Calculated properties

Crystal	System	Functional	Remark	Result
CC(O)CHC(CF3)O* fragmentation step giving CHC(CF3)O* + CCO* on an Ru(0001) slab	-	RPBE//rev-vdW-DF2	not checked against measurements	ΔE_rxn (species adsorbed separately) -0.83 eV
amorphous InGaZnO4 (cooled at 3 K/ps)	O atom (bonded to 3 In and 1 Zn; 3.21 Å from the defect) at interstitial H (charge +1; as a hydroxyl; nearest metals In at 2.5 Å, In at 2.7 Å, In at 2.7 Å, Zn at 2.7 Å and Ga at 2.7 Å)	LAK on r²SCAN geometries	such values missed their lab check; a learned potential made the glass	C_Q(¹⁷O) -2.16 MHz
amorphous SiO2 surface at a coverage of 4.1 OH per nm²	Al atom (bonded to 3 Cl, and to O of the surface) of intact adsorbed AlCl3, adsorbed at an areal density of 0.69/nm²	r²SCAN+rVV10	one small patch, and a learned potential made the glass; the surface is metastable, as it has a lower form	d_min(Al–Cl) 2.09 angstrom; Al-Cl bond length (max) 2.15 angstrom; r(Al_ads–O_surf) 1.85 angstrom; height above the topmost non-hydrogen atom of the adsorbate-free surface 1.6 angstrom
amorphous HfO2 with 6.7 OH per nm²	reaction Hf(NEtMe)4 → HfC12H32N4(H)* (in which the surface's O-H bond parts, with what it took from the surface in brackets; Hf(NEtMe)4 = tetrakis(ethylmethylamido)hafnium) at a full inhibitor layer of acetylacetone (enol) (bound by Hacac + OH* → C5H7O2* + H2O; 3.3 per nm²), 1.19 nm² cell	r²SCAN+rVV10	not checked against measurements; one patch of a glass that a learned potential made	saddle-point energy relative to the isolated reactants 0.60 eV; change in transition-state energy due to the inhibitor (inhibited − uninhibited, most favorable site on each) 2.22 eV
one H2O molecule on free-standing graphene with a six-atom hole (one ring) whose 6 rim atoms each carry one H	-	HSE06-D3(BJ) on r²SCAN+rVV10 geometries	r2SCAN+rVV10 missed its lab check on the few such cases measured	energy of physisorption (negative if energetically favourable) -0.300 eV
NH2/NH-terminated β-Si3N4(0001) (6.0 NH2 nm⁻², 6.0 NH nm⁻²)	band of the N-H stretch of hydrogen-bonded NH2 bonded to two Si (the lower in wavenumber of 2 such; one mode per cell) at the reacting site before the step N-MoF5* + N2H4 → N-MoF4(NHNH2)* + HF (earlier: MoF6 binds at N-H and loses F as HF; one surface proton had also moved), in-plane cell area of 1.5 nm²	PBEsol	not checked against measurements	infrared intensity per cell for polarization perpendicular to the surface 5.7 km/mol
CH3NCH adspecies on the Si termination of TaSi2(10-12)	-	rev-vdW-DF2	-	Bader charge on the adsorbate (net) -1.68 e; ΔWF on adsorption, 1.53 nm² per adsorbate -0.35 eV; highest harmonic wavenumber of the adsorbate 3015 cm-1
a 3-atom Ir cluster on bare Si(100), with buckled dimers (p(2×2))	lowest form found, including any reaction with the surface	r²SCAN+rVV10	an atom lies within the surface; it reacts with the surface, and a lower structure may well be missing	shortest Ir-Ir bond length in the cluster 2.86 angstrom; distance to the nearest surface Si atom 2.22 angstrom; total Hirshfeld spin moment of the cluster 0.0 μB; E_adh (vs. isolated cluster at its as-adsorbed geometry, positive if bound) 18.42 eV